Computed values

Compound  Space group  Theory  Magnetic moment [μ_B/atom]
rhombohedral Rb4BaSb2  R-3m, no. 166  r²SCAN+rVV10  0.00
monoclinic Li2MnO2F  C2/m, no. 12  r²SCAN+U  0.00
cubic Li3VO4  P-43m, no. 215  DFT-r2SCAN  0.00
BiSbF6  Pmn21  rev-vdW-DF2  0.00
tetragonal RaPd2Hg2  I4/mmm, no. 139  DFT-r2SCAN  0.00
rhombohedral Na2MgCdF6  R3, no. 146  DFT-r2SCAN  0.00
cubic La7Lu  Fm-3m, no. 225  DFT (LDA)  0.00
rhombohedral Li4SrSb2  R-3m, no. 166  r²SCAN+rVV10  0.00
TaBO4  I41/amd  r²SCAN+rVV10  0.00
hexagonal Hf2N2Se  P63/mmc, no. 194  r²SCAN+rVV10  0.00
trigonal ThZnSbP  P3m1, no. 156  DFT-HSE06  0.00
HfWB2  Amm2  DFT-r2SCAN  0.00
rhombohedral KAgBr2  R-3m, no. 166  DFT-r2SCAN  0.00
monoclinic ordered HfSe1.5S1.5  Pm, no. 6  r²SCAN+D4  0.00
cubic MgS  F-43m, no. 216  r²SCAN+rVV10  0.00
monoclinic MgZn(CN2)2  C2/m, no. 12  DFT-HSE06  0.00